triclinic copper germanium telluride in #1 by r²SCAN+rVV10 -> resistivity times mean free path along worst axis 128 ×10⁻¹⁶ Ω m²
orthorhombic Sc3CrC3 in #63 by r2SCAN -> resistivity times mean free path along worst axis 58.1 ×10⁻¹⁶ Ω m², spin polarisation of current 23 %
Sc2NbCo5B2 in P4/mbm by r2SCAN -> resistivity times mean free path along worst axis 35.8 ×10⁻¹⁶ Ω m², spin polarisation of current 76 %
La2Au4InAl3 in P-4m2 by r2SCAN -> resistivity times mean free path along worst axis 22.0 ×10⁻¹⁶ Ω m²
Sr2Cu4BiSb3 in P-4m2 by r2SCAN -> resistivity times mean free path along worst axis 55.9 ×10⁻¹⁶ Ω m²
tetragonal Y2Pd5Ge2 in #123 by r2SCAN -> resistivity times mean free path along worst axis 29.0 ×10⁻¹⁶ Ω m²
FeRh4Cu in P4/mmm by r2SCAN -> resistivity times mean free path along worst axis 10.7 ×10⁻¹⁶ Ω m²
orthorhombic Ta5Nb2W in #55 by r2SCAN -> resistivity times mean free path along worst axis 13.5 ×10⁻¹⁶ Ω m²
Y8PdCu2 in C2/m by r2SCAN -> resistivity times mean free path along worst axis 31.3 ×10⁻¹⁶ Ω m², spin polarisation of current 24 %
rhombohedral Ca3Pd2Au7 in #166 by r2SCAN -> resistivity times mean free path along worst axis 21.3 ×10⁻¹⁶ Ω m²
orthorhombic PrRuSn in #62 by r2SCAN -> resistivity times mean free path along worst axis 44.2 ×10⁻¹⁶ Ω m²
tetragonal La5ZnGe2 in #140 by r2SCAN -> resistivity times mean free path along worst axis 45.7 ×10⁻¹⁶ Ω m², spin polarisation of current 2 %
tetragonal Mg5Ir2AgIn2 in #127 by r2SCAN -> resistivity times mean free path along worst axis 35.2 ×10⁻¹⁶ Ω m²
triclinic La3PdAg in #2 by r2SCAN -> resistivity times mean free path along worst axis 32.5 ×10⁻¹⁶ Ω m²
Ba2Au4Zn3Bi in P-4m2 by r2SCAN -> resistivity times mean free path along worst axis 42.1 ×10⁻¹⁶ Ω m²
La2Au4Ga3Sn in P-4m2 by r2SCAN -> resistivity times mean free path along worst axis 19.4 ×10⁻¹⁶ Ω m²
monoclinic BaPtAs2 in #10 by r²SCAN+rVV10 -> resistivity times mean free path along worst axis 116 ×10⁻¹⁶ Ω m²
orthorhombic Ti2RuPt5 in #55 by r2SCAN -> resistivity times mean free path along worst axis 15.7 ×10⁻¹⁶ Ω m²
orthorhombic V3Mn2Al3 in #71 by r2SCAN -> resistivity times mean free path along worst axis 42.1 ×10⁻¹⁶ Ω m², spin polarisation of current 19 %
orthorhombic ordered Hf0.3Zr0.7 in #71 by r2SCAN -> resistivity times mean free path along worst axis 16.2 ×10⁻¹⁶ Ω m²
Ba5SrAu3 in P2/m by r2SCAN -> resistivity times mean free path along worst axis 53.6 ×10⁻¹⁶ Ω m²
tetragonal YPtAuGa2 in #129 by r2SCAN -> resistivity times mean free path along worst axis 31.9 ×10⁻¹⁶ Ω m²
orthorhombic Mg3IrAg in #63 by r2SCAN -> resistivity times mean free path along worst axis 21.1 ×10⁻¹⁶ Ω m²
monoclinic Ta6O in #12 by r2SCAN -> resistivity times mean free path along worst axis 23.5 ×10⁻¹⁶ Ω m²